| formula | symmetry | case | method | remark | result |
|---|---|---|---|---|---|
| zinc-blende GaP | F-43m | vacancy-Zn pair (V_P–Zn_Ga), charge +1, spin 1/2, about C3v symmetry, nucleus: P with 4 Ga at 2.36 Å, 5.8 Å from the atom with the most spin, mean of 3 alike | DD-PBE0 on HSE06 geometries | this charge is never the stable one; the isotropic part lacks core polarization | isotropic ³¹P hyperfine coupling constant 13.5 MHz; ³¹P anisotropic hyperfine coupling constant b (A∥ = a + 2b) 3.18 MHz |
| perovskite BaZrO3 with 1 Ba replaced by Na and 1 O by F in a supercell of 8 formula units | - | lowest arrangement found, stress-free, space group Amm2 | r²SCAN+rVV10 | not checked against measurements | maximum displacement d_max of O from its ideal site 0.24 Å; maximum displacement d_max of F from its ideal site 0.20 Å |
| cubic SrTiO3 (Pm-3m) doped with H on 1.23% of the O sites (6.2×10²⁰ cm⁻³) | - | periodic array of neutral dopants, at the undoped r2SCAN lattice, no spin-orbit coupling | r²SCAN | not checked against measurements | band velocity at the Fermi surface normalized to the undoped band's (corrected for the dopant array's band folding) 0.95; spectral weight retained by the unfolded band at EF 99 %; contribution of hydrogen orbitals to the band on the Fermi surface (FS) 0.0 %; fraction of the band on the replaced host atom prior to doping, at the Fermi surface 0.0 % |
| the reaction CH2N* → CH2* + N* on Si/Ti-terminated Ti5Si3(0001) | - | - | harmonic transition-state theory on rev-vdW-DF2 | this method missed its lab check on barriers; the program warned about an electronic state; an adsorbed atom has sunk below the surface | log10(k_rev/s⁻¹) at 300 °C, per site at unit coverages -21.2 |
| inverse spinel SnZn2O4 | P4122 | Pd at the Zn position (Pd_Zn), on the 4a site with 6 O neighbours at a mean 2.13 Å | DD-RSH-CAM | - | full width at half maximum of the emission band at 300 K for hole capture at charge +1 0.74 eV |
| rutile SnO2 | P42/mnm | N on O's site next to N on O's site, charge -1, spin 1/2, about Cs symmetry, nucleus: N with 3 Sn at 2.10 to 2.11 Å, part of the defect and with the most spin | HSE06 | - | isotropic ¹⁴N hfcc 31.2 MHz; nitrogen-14 anisotropic hyperfine parameter (A∥ − a)/2 40.7 MHz; ¹⁴N NQCC 4.09 MHz; asymmetry parameter of the electric-field-gradient (EFG) tensor 0.09; Voronoi spin population of the atom 0.917 electrons; l = 0 projected spin population in the atom's PAW sphere 0.022 electrons |
| BiSbTe3 | P2/m | W at the Bi position (W_Bi), an ordered alloy | r²SCAN+rVV10 with HSE06 band edges | an unsure finite-size correction; spin-orbit coupling matters here, and is left out; less sure for a partly filled d or f shell; a charge may not be stable; this method missed its lab check | transition level ε(3+/0) measured from the VBM 0.06 eV; transition level ε(3+/0) measured down from the CBM 0.54 eV |
| amorphous Ga-Zn mixed oxide with a molar Ga-to-Zn ratio of 1:1 | - | H atom (neighbours Zn at 1.64 Å (which has 3 O), Zn at 1.64 Å (3 O); nearest O at 2.59 and 2.67 Å) at interstitial H (charge -1; as H on metal; nearest metals Zn at 1.6 Å, Zn at 1.6 Å, Ga at 2.7 Å, Ga at 3.0 Å and Ga at 3.4 Å) | r²SCAN | such values missed their lab check, which had only other elements; a learned potential made the glass; usually not the lowest form at this charge; includes a lasting rearrangement of the glass | ²H quadrupole coupling C_Q (eQV_zz/h) 0.091 MHz; EFG tensor asymmetry 0.19 |